DFT results

When a free-standing 0.64 nm thick (111) film of tantalum carbide (TaC) (Fm-3m) (5 atomic layers, Ta-terminated on both sides, T = 300 K, transport along [10-1]) is calculated with RPBE on rescaled r²SCAN geometries (remark: not checked against measurements), the ballistic conductance per width is 6.72 G₀/nm, the ballistic conductance per cross-sectional area is 0.802 ×10¹⁵ S/m², the ratio to the bulk's ballistic conductance per area is 0.758 and the ratio to the bulk's conductivity (at the same constant relaxation time) is 0.357.
We ran GGA-PBEsol on cobalt cluster containing 4 atoms on alpha-cristobalite SiO2(101), single silanol density 4.9 per nm² (most stable configuration found, no reaction with the surface) (remark: the same calculation in r2SCAN+rVV10 missed its lab check; rests on an intact structure that is metastable against reacting with the surface) and found that its binding energy per atom against isolated adatoms (positive if bound) is 2.16 eV, its energy per atom relative to the bulk metal is 2.85 eV, its binding energy per atom against free atoms (positive if bound) is 2.97 eV and its energy to split into adsorbed clusters of 2 and 2 atoms is 2.84 eV.
We ran r²SCAN on r²SCAN+rVV10 geometries on a surface Ta atom (bonded to 10 Ta, and to F of the adsorbate; level with the adsorbate-free surface's top heavy atom; one of 5 alike) beside reacted SiF4 (split into F3Si (on Ta) and F (on Ta)) on bare Ta(110) (coverage 0.81 per nm²) (remark: other products may be lower) and found that its Bader charge of Ta (ground state) is 0.12 e, its Bader charge of Ta (with the core hole, counting its charge) is -0.53 e and its range of the initial-state Ta 4f7/2 shifts over the like atoms (highest less lowest) is 0.26 eV.
We ran r²SCAN+rVV10 on the pristine monoclinic HfO2(-111) slab after adding 5.3 HCl per nm² as adsorbate (simulation cell with a 1.31 nm² cross-section parallel to the surface) (remark: a rebuilt layer, which a real surface needn't reach) and found that its shift of the vacuum level from the unmodified surface (against the potential deep in the slab) is 0.82 eV.